Computed values

| compound | symmetry | method | ΔH$_f$ [eV/atom] |
|---|---|---|---|
| NiCo$_2$Se$_6$ | C2/m | r²SCAN+rVV10 | -0.30 |
| Y$_3$ZrAs$_4$ | Cmmm | r2SCAN | -1.68 |
| Pd$_8$In$_2$Ge | Immm | r2SCAN | -0.46 |
| LaCo$_3$Cr$_4$O$_{12}$ | Im$\bar{3}$ | r²SCAN+U | -2.12 |
| Ba2ZrVO6 | I4/mmm | r²SCAN+U | -3.28 |
| Zr2MnIr | P4/mmm | r2SCAN | -0.48 |
| Mn$_2$RuRh | P4/mmm | r2SCAN | -0.27 |
| Mo$_2$Fe$_3$Co | P6$_3$/mmc | r2SCAN | 0.11 |